Calculated properties

With transition-state theory with Eckart tunneling on ωB97M-V//ωB97X-D3(BJ), we obtain for the exchange reaction ZnCl2(g) + Si2H6(g) → ZnHCl(g) + SiH3SiH2Cl(g) (remark: not checked against measurements) a base-10 logarithm of the high-pressure-limit probability of reaction per collision at 100 °C of -17.0, a base-10 logarithm of the high-pressure-limit probability of reaction per collision at 200 °C of -14.3, a base-10 logarithm of the high-pressure-limit probability of reaction per collision at 300 °C of -12.5 and a base-10 logarithm of the high-pressure-limit probability of reaction per collision at 400 °C of -11.2.

Calculations on the helium–tungsten neutral-atom pair in isolation (lowest electronic state found, relative to the separated-atom limit) with scalar-relativistic LDA (remark: not checked against measurements) yield an interatomic potential at 0.35 Å of 672.0 eV, an interatomic potential at 0.4 Å of 474.9 eV, an interatomic potential at 0.45 Å of 342.5 eV and an interatomic potential at 0.5 Å of 250.8 eV.

Calculations on the Al interstitial in zinc blende Ge0.5Si0.5 (ordered host, 1×10²⁰ defects per cm³ in charge state +1, at 300 K, within the RTA, excluding free-carrier scattering) with PBEsol (partly with r²SCAN force constants) + T-matrix and Boltzmann transport (remark: the same calculation in r2SCAN missed its lab check on dopants that give free carriers; from a small supercell, whose images affect the defect strongly; the real, disordered material conducts heat much less well) yield an upper cutoff frequency for 50% of the cumulative phonon thermal conductivity of 1.5 THz and a phonon mean free path at 50% cumulative thermal conductivity of 1100 nm.

With a collision-limit estimate on CCSD(T)//PBE0-D3(BJ), we obtain for the gas-phase reaction TaCl4(OMe) → TaCl3(OMe) + Cl (remark: not checked against measurements) an upper-bound log10 k(p→∞) at 200 °C, with k in s⁻¹ of -24.2, an upper-bound log10 k(p→∞) at 300 °C, with k in s⁻¹ of -17.0 and an upper-bound log10 k(p→∞) at 400 °C, with k in s⁻¹ of -11.9.

With r²SCAN, we obtain for the interstitial O2 molecule in InGaZnO4 (amorphous, low density, 5.53 g/cm³) (relative to O2 gas with EF at the conduction band minimum, for a void-adjacent site whose q = 0 configuration is triplet O2 with neither O metal-bound) (remark: a learned potential made the glass; not checked against measurements, and a related check on crystals missed; without dispersion; one site in one model) an energy required to form the defect in charge state 0 of -0.17 eV.

Calculations on substitutional C complexed with the Cr interstitial in elemental silicon (Si) (charge 0, spin 2, about Cs symmetry, nucleus: Cr with 1 C at 2.08 Å and 8 Si at 2.39 to 2.95 Å, part of the defect and with the most spin) with HSE (remark: transition-metal guests' couplings missed their lab check; the orbital term is left out, and may be large) yield an isotropic ⁵³Cr hyperfine coupling constant of 10.9 MHz and a chromium-53 anisotropic hyperfine coupling T (A∥ = a_iso + 2T) of -2.59 MHz.

With r²SCAN+rVV10, we obtain for the ligand transfer F* + Al(C2H5)3 → C2H5* + AlF(C2H5)2, which hands C2H5 to a top Hf atom (originally bonded to 5 F and 1 O) on a-HfO2 with 6.7 F/nm² (cell area 1.19 nm²) (remark: one patch of a glass that a learned potential made; the surface is metastable, as it has a lower form) a QTAIM charge of the reacting Hf atom in the transition state of 2.75 e, a QTAIM charge of the reacting F atom in the transition state of -0.85 e, a QTAIM charge of the reacting Al atom in the transition state of 2.44 e and a QTAIM charge of the reacting C atom in the transition state of -0.62 e.

Calculations on the reaction of adsorbed H2 with adsorbed Br to give adsorbed HBr and adsorbed H on the Si-terminated (10-12) surface of TaSi2 with optB88-vdW//rev-vdW-DF2 (remark: the same calculation in rev-vdW-DF2 missed its lab check; a lower path, on which other bonds change too, may exist) yield an Ea relative to separately adsorbed reactants of 1.27 eV.

Calculations on Cd on the C site in zinc blende carborundum (+1 charge state with 3 unpaired e⁻) with r²SCAN yield an onsite force constant Φii of the cadmium atom along any direction of 17.0 eV/Å².

Calculations on the Ta-on-W substitutional defect in suspended monolayer 2H-WSe2 subjected to 2% equibiaxial tension with dielectric-dependent range-separated hybrid r²SCAN (remark: depends on the cell's size; a charge is only barely stable; such values missed their lab check) yield a transition level ε(+1/0) measured from the VBM of 0.08 eV, a transition level ε(+1/0) measured down from the CBM of 2.21 eV and an ε(+1/0) − E_vac of -5.77 eV.

With HSE06 (partly with r²SCAN force constants) + T-matrix and Boltzmann transport, we obtain for Zn on Zr's site in monoclinic ZrO2 in P21/c (charge -2, no free-carrier scattering, 1e20 defects/cm³, axes a < b < c) (remark: the same calculation in r2SCAN missed its lab check on dopants that give free carriers; the defect's scattering is probably a little low; the host's anharmonic force constants fit less well than usual) a lattice thermal conductivity along the a axis at 300 K of 8.54 W/(m K), a lattice thermal conductivity along the b axis at 300 K of 10.1 W/(m K) and a lattice thermal conductivity perpendicular to the ab plane at 300 K of 7.67 W/(m K).

Calculations on I atom transfer from adsorbed AlCl2I to the Al-terminated Al3Ti(110) surface, leaving AlCl2* with RPBE//rev-vdW-DF2 yield an Ea from the adsorbed reactant of 0.06 eV and an apparent activation barrier, referenced to the gas-phase reactant of -1.20 eV.